First-principles data

Pt3Cd3Ga2 (space group No. 25) was studied in PBE, where its volume equals 19 Å3/atom.
Within PBEsol, BaPbZr2O6 (space group P4/mmm) (+1.6% uniaxial strain along [001]) is found to have a volume of 15 Å3/atom.
Within EAM (force field), Fe2Co3Pd3 (space group No. 69) is found to have a volume of 13 Å3/atom.
AlBNAs (space group Pmm2) was studied in PBEsol, where its volume equals 12 Å3/atom.